{"compound": "Al1 Ba1 Cu2", "space_group": "R-3m, #166", "method": "PET-OMat, on slabs that it relaxed and DFT didn't", "area-weighted surface energy ⟨γ⟩ from the Wulff construction (MLIP-relaxed slabs, no DFT relaxation) [J m-2]": 0.66, "Wulff area fraction of the predominant crystal form, from slabs optimized solely with a machine-learned interatomic potential [%]": 29, "flatness of the Wulff construction from ML-relaxed slabs without DFT relaxation": 1.45, "elongation of the equilibrium crystal shape from slabs relaxed only with a machine-learning interatomic potential": 1, "equilibrium morphology sphericity from slabs optimized solely with a machine learning force field": 0.93}